Simulation summary

cubic V [Im-3m, no. 229], diffusion of interstitial hydrogen, over-barrier hopping only by PBEsol + harmonic transition-state theory on rescaled r2SCAN geometries and vibrations (remark: the same calculation in r2SCAN missed its lab check on activation energies; run without spin, though r2SCAN would give the crystal moments; rough, as the barrier is comparable to kT) → base-10 logarithm of the diffusivity D (m²/s) at 100 °C -7.8, base-10 logarithm of the diffusivity D (m²/s) at 400 °C -7.3, base-10 logarithm of the diffusivity D (m²/s) at 800 °C -7.1, activation energy for diffusion from the Arrhenius slope at 400 °C 0.08 eV, base-10 logarithm of the Arrhenius prefactor for diffusion in m²/s at 400 °C -6.7
cubic intermetallic RuAl [Pm-3m, no. 221], diffusion of interstitial nitrogen by PBEsol + harmonic transition-state theory on rescaled r2SCAN geometries and vibrations (remark: not checked against measurements) → base-10 logarithm of the diffusivity D (m²/s) at 100 °C -30.9, base-10 logarithm of the diffusivity D (m²/s) at 400 °C -20.0, base-10 logarithm of the diffusivity D (m²/s) at 800 °C -14.9, activation energy for diffusion from the Arrhenius slope at 400 °C 1.82 eV, base-10 logarithm of the Arrhenius prefactor for diffusion in m²/s at 400 °C -6.3
TaN [P-6m2], C migration by the interstitial mechanism, at rest C takes a site of N and pushes that atom out, in the slowest direction, along [001] by PBEsol + harmonic transition-state theory on rescaled r2SCAN geometries and vibrations (remark: not checked against measurements; a lower path may have been missed; most of the impurity would be trapped at vacancies, so a measured diffusivity would be lower) → base-10 logarithm of the diffusivity D (m²/s) at 100 °C -48.2, base-10 logarithm of the diffusivity D (m²/s) at 400 °C -29.9, base-10 logarithm of the diffusivity D (m²/s) at 800 °C -21.4, activation energy for diffusion from the Arrhenius slope at 400 °C 3.05 eV, base-10 logarithm of the Arrhenius prefactor for diffusion in m²/s at 400 °C -7.1
TiSi2 [Fddd], B migration by the interstitial mechanism, with a the shortest axis and c the longest, in the fastest direction, along [010] by r2SCAN + harmonic transition-state theory (remark: not checked against measurements) → base-10 logarithm of the diffusivity D (m²/s) at 100 °C -28.7, base-10 logarithm of the diffusivity D (m²/s) at 400 °C -18.5, base-10 logarithm of the diffusivity D (m²/s) at 800 °C -13.8, activation energy for diffusion from the Arrhenius slope at 400 °C 1.70 eV, base-10 logarithm of the Arrhenius prefactor for diffusion in m²/s at 400 °C -5.8